DFT results

[harmonic transition-state theory on RPBE//rev-vdW-DF2] reaction Rh(C2H4)2(acac)* → Rh(C2H4)(acac)* + C2H4* on Rh(111) precovered with 5.1 C2H5 per nm², 1.57 nm² cell, acac: acetylacetonate (remark: the barrier may be too high, as the path starts above the reactants' lowest state; no saddle, and the path may rise further; may be too fast, as any rise to the separated fragments isn't counted): log10 γ (reaction probability per gas-phase collision with the surface, no blocking by the layer, 300 °C) = -32.3
[harmonic transition-state theory on r2SCAN+rVV10//rev-vdW-DF2] HCOOH* → HCOO* + H* on Ru(10-15) precovered with 8.9 O/nm², slab cell with a surface area of 1.35 nm² (remark: the same calculation in rev-vdW-DF2 missed its lab check on clean surfaces' barriers; the layer rearranges into a higher form than its reference, and a lower one may exist; the search may have missed a lower arrangement of the layer; any barrier to entering the layer is left out): log10 γ (reaction probability per gas-phase collision with the surface, no blocking by the layer, 300 °C) = -1.0
[harmonic transition-state theory on RPBE//rev-vdW-DF2] reaction Ir(Me-amd)(CO)2* → Ir(CO)2* + Me-amd* on Ir(111) precovered with 11.2 Al per nm², 1.61 nm² cell, Me-amd: N,N'-dimethylacetamidinate (remark: the surface itself rearranges; the search may have missed a lower arrangement of the layer; may be too fast, as any rise to the separated fragments isn't counted): log10 of the reactive uptake coefficient per gas-surface collision at T = 300 °C = 0.0
[harmonic transition-state theory on r2SCAN+rVV10//rev-vdW-DF2] *N2H4 → *NH2NH + *H on NH*-precovered Mo(321), 12.6 NH* nm⁻², slab cell with a surface area of 1.11 nm² (remark: the same calculation in rev-vdW-DF2 missed its lab check on clean surfaces' barriers; any barrier to entering the layer is left out): log10 γ (reaction probability per gas-phase collision with the surface, no blocking by the layer, 300 °C) = 0.0